First-principles data

Formula & Symmetry & System & Functional & Result & experiment \\
\hline
Ga₃Rh₂Ba & Cmcm & - & r²SCAN & reflectance at 450 nm 48 %; reflectance at 550 nm 53 %; reflectance at 633 nm 57 %; reflectance at 650 nm 57 % & - \\
ScAc₂Rb₃Te₆ & C2/m & - & r2SCAN+rVV10 & ΔHf -1.64 eV atom⁻¹ & - \\
CaSmCuO3Cl & P4/nmm & - & r2SCAN+U & Bader volume averaged over Ca sites 12.4 Å³; Bader volume averaged over Sm sites 14.8 Å³; Bader volume averaged over Cu sites 10.3 Å³; Bader volume averaged over O sites 12.5 Å³; Bader volume averaged over Cl sites 27.3 Å³ & - \\
KNaRuO4 & P21/m & - & r²SCAN & magnetic moment per atom 0.00 Bohr magnetons per atom & - \\
Ga₄NiCo₂Mn & R3̄m & - & r²SCAN & ⟨ε2^inter⟩ (800–2500 nm) 19 & - \\
Cs3USe4 & P2/c & - & r2SCAN+rVV10 & Cs 5p PDOS per atom integrated over occupied states 6.0; cesium 5p band centre (filled states only, valence band top at zero) -8.17 eV; U 6d PDOS per atom integrated over occupied states 2.6; U 5f PDOS per atom integrated over occupied states 2.8; uranium 5f band centre (filled states only, valence band top at zero) -0.63 eV; Se 4p PDOS per atom integrated over occupied states 4.7 & - \\
In₂AgBa & R3̄m & - & r²SCAN & CIE L* 70; CIELAB a* (+ red, − green) 7; b* value -2; CIELAB chroma C* 7 & - \\
Pm₂BaF₈ & C2/m & - & r²SCAN & conduction-band effective mass 1.20 m_0 & - \\
GaCo₂Se₄ & Fd3̄m & - & r²SCAN & d(log moment)/d(log volume) 1.71; bulk modulus (K) 90.1 GPa & - \\
Pt₂SrP₃ & P2₁/c & - & r²SCAN & Pt 5d PDOS per atom integrated over occupied states 8.9; platinum 5d band centre (filled states only, valence band top at zero) -3.65 eV; P 3p PDOS per atom integrated over occupied states 3.7; phosphorus 3p band centre (filled states only, valence band top at zero) -3.88 eV & - \\
LaTiTaIr2 & I-4m2 & - & r²SCAN & plasma energy ħω_p 3.94 eV; r.m.s. Fermi speed 4.55 ×10⁵ m/s; ρλ 14.9 ×10⁻¹⁶ Ω m²; lowest free-carrier plasma energy 2.82 eV; maximum Drude plasma frequency 4.39 eV; ρλ product along the best axis 12.2 ×10⁻¹⁶ Ω m² & - \\
Fe₁₉TaSc₄P₁₂ & Pm & - & r²SCAN & magnetic moment per atom 0.10 Bohr magnetons per atom & - \\
InCu₅Y₁₂ & Immm & - & r²SCAN & width of the hyperbolic frequency range 0.00 eV; ⟨ε2^inter⟩ (800–2500 nm) 40 & - \\
rock-salt BiLa & - & - & HSE06 & theoretical band gap with SOC 0.00 eV & band gap = 0 eV (NaCl type, a metal, no gap) \\
Ag₄Mg₅ & I4/mmm & - & r²SCAN & unscreened Drude ħω_p 7.16 eV; unscreened plasma energy (minimum over polarisation directions) 6.99 eV; lowest bulk plasmon energy 8.90 eV; localised surface plasmon Q factor (−ε1/ε2) for 633 nm light 0.62; fraction of incident sunlight absorbed by an opaque specimen 21 %; light transmittance τv of a 10 nm layer 21 % & - \\
Mo₂CrTe₂Se₄ & Pc & - & r2SCAN+rVV10 & d(log moment)/d(log volume) 0.34; bulk modulus (K) 35.2 GPa & - \\
FeC₂O₆ & P3̄ & - & r2SCAN+U+rVV10 & electronic density of states at the Fermi level N(EF) 0.19 per eV per atom & - \\
BiGdLi₄O₆ & C2 & - & r2SCAN shifted to the HSE06 gap & refractive index at 589 nm at 29° to the c axis 1.98; real part of the refractive index at 589 nm with the electric field 12° off the a axis 2.02; n (E ∥ b, λ = 589 nm) 2.05 & - \\
PtAg3Au12 & P4/mmm & - & r²SCAN & unscreened Drude ħω_p 7.04 eV; unscreened plasma energy (minimum over polarisation directions) 6.98 eV; localised surface plasmon Q factor (−ε1/ε2) for 633 nm light 1.7; fraction of incident sunlight absorbed by an opaque specimen 24 %; light transmittance τv of a 10 nm layer 46 %; width of the hyperbolic frequency range 0.00 eV & - \\
Al₂BiBO₆ & C2/c & - & r²SCAN & ΔHf -2.56 eV atom⁻¹ & - \\
BaHfAs2 & R-3m & - & r2SCAN+rVV10 & shear modulus of elasticity 44.1 GPa; Young modulus 110 GPa; negative ratio of transverse to axial strain 0.24; ρ 7.36 g/cc; bulk modulus (K) 71.2 GPa; universal anisotropy index A^U 1.2 & - \\
PdSrAsO₆ & P312 & - & r²SCAN & Pd 4d PDOS per atom integrated over occupied states 7.7; palladium 4d band centre (filled states only, Fermi level at zero) -4.07 eV; As 4s PDOS per atom integrated over occupied states 0.6; arsenic 4s band centre (filled states only, Fermi level at zero) -9.04 eV; As 4p PDOS per atom integrated over occupied states 1.1; arsenic 4p band centre (filled states only, Fermi level at zero) -5.30 eV & - \\
ZnCaSi & P6₃/mmc & - & r²SCAN & bulk elastic modulus 60 GPa & - \\
PuCu₂K₂Te₄ & C2/m & - & r2SCAN+rVV10 & Bader volume averaged over K sites 22.1 Å³; Bader volume averaged over Cu sites 15.7 Å³; Bader volume averaged over Pu sites 21.7 Å³; Bader volume averaged over Te sites 42.2 Å³ & - \\
PdKCsF₆ & P3m1 & - & r²SCAN & mean net atomic charge of Cs from Bader analysis 0.95 e; mean net atomic charge of K from Bader analysis 0.92 e; mean net atomic charge of Pd from Bader analysis 1.87 e; mean net atomic charge of F from Bader analysis -0.62 e & - \\
In₄Ir₂Y₃ & P6̄ & recoil-free γ-ray resonance absorption by iridium-193 & r²SCAN & ⟨δ⟩ relative to Ir metal 0.74 mm/s & - \\
C₁₈H₂₀CuN₆O₈ & P1̄ & - & HSE06 & theoretical bandgap energy 3.80 eV & - \\
PdSrBa & F4̄3m & - & r²SCAN & volume 37.3 Å³ per atom & - \\
LaScGa3 & Cmcm & - & r²SCAN & interband contribution to ε2 at 0.5 eV 23; interband contribution to ε2 at 0.75 eV 37; interband contribution to ε2 at 1 eV 29; interband contribution to ε2 at 1.25 eV 21; interband contribution to ε2 at 1.5 eV 22; interband contribution to ε2 at 2 eV 16 & - \\
SnBaAsO & P6₃mc & - & r2SCAN+rVV10 & real part of the dielectric function at 633 nm 8.8; imaginary part of the relative permittivity at 633 nm 5.8 & - \\
Rb3NaMn2O8 & P-3m1 & - & r2SCAN+U & theoretical bandgap energy 0.28 eV & - \\
NpLa₃Ca₂N₆ & P1̄ & recoil-free γ-ray resonance absorption by neptunium-237 & r²SCAN & Np Mössbauer shift δ (w.r.t. NpAl₂) -28 mm/s & - \\